Simulation summary

Calculations on S at the O position next to Mg at the Hf position in monoclinic HfO$_{2}$ (charge -1, spin 1/2, on the O site with 3 Hf at a mean 2.08 Å, about C1 symmetry, nucleus: Hf with 6 O at 2.04 to 2.23 Å and 1 S at 2.75 Å, 2.75 Å from the atom with the most spin) with HSE (remark: this charge is never the stable one; the isotropic part lacks core polarization) yield a principal ¹⁷⁷Hf hyperfine value (smallest in size) of 23.8 MHz, a principal ¹⁷⁷Hf hyperfine value (middle in size) of 24.4 MHz and a principal ¹⁷⁷Hf hyperfine value (largest in size) of 41.5 MHz.
With HSE, we obtain for Cu at the Hf position in HfSiO$_{4}$ (I4$_{1}$/amd, tetragonal) (charge +1, spin 2, about C1 symmetry, nucleus: Hf with 8 O at 2.07 to 2.28 Å, 3.88 Å from the atom with the most spin) (remark: hardly checked against measurements for such a metal; a lower, rearranged state exists; the isotropic part lacks core polarization) a principal ¹⁷⁷Hf hyperfine value (smallest in size) of -4.31 MHz, a principal ¹⁷⁷Hf hyperfine value (middle in size) of -4.59 MHz and a principal ¹⁷⁷Hf hyperfine value (largest in size) of -4.98 MHz.
With HSE, we obtain for Fe on Ga's site next to Hf on Ga's site in beta-Ga2O3 (C2/m) (charge +1, spin 5/2, on the Ga site with 6 O at a mean 2.00 Å and the Ga site with 6 O at a mean 2.00 Å, about C1 symmetry, nucleus: Hf with 6 O at 2.01 to 2.15 Å, part of the defect, 3.13 Å from the atom with the most spin) (remark: hardly checked against measurements for such a metal; the isotropic part lacks core polarization) a principal ¹⁷⁷Hf hyperfine value (smallest in size) of 1.26 MHz, a principal ¹⁷⁷Hf hyperfine value (middle in size) of 1.45 MHz and a principal ¹⁷⁷Hf hyperfine value (largest in size) of 1.70 MHz.
Calculations on Ta at the Hf position next to F at the O position in ordered Hf$_{0.5}$Zr$_{0.5}$O$_{2}$ (Pc, monoclinic) (polar orthorhombic phase, Hf and Zr in alternate (001) planes, charge -1, spin 1/2, on the O site with 2 Hf and 2 Zr at a mean 2.19 Å, about C1 symmetry, nucleus: Hf with 7 O at 2.09 to 2.29 Å, 3.32 Å from the atom with the most spin) with HSE (remark: hardly checked against measurements for such a metal; this charge is never the stable one; the isotropic part lacks core polarization) yield a principal ¹⁷⁷Hf hyperfine value (smallest in size) of -4.97 MHz, a principal ¹⁷⁷Hf hyperfine value (middle in size) of -9.39 MHz and a principal ¹⁷⁷Hf hyperfine value (largest in size) of -10.6 MHz.
With HSE, we obtain for Mg at the Al position next to Hf at the Al position in alpha-Al$_{2}$O$_{3}$ (R-3c, rhombohedral) (charge +1, spin 1/2, about C1 symmetry, nucleus: Hf with 6 O at 1.97 to 2.14 Å, part of the defect, 4.34 Å from the atom with the most spin) (remark: the isotropic part lacks core polarization) a principal ¹⁷⁷Hf hyperfine value (smallest in size) of 0.00 MHz, a principal ¹⁷⁷Hf hyperfine value (middle in size) of -0.01 MHz and a principal ¹⁷⁷Hf hyperfine value (largest in size) of 0.77 MHz.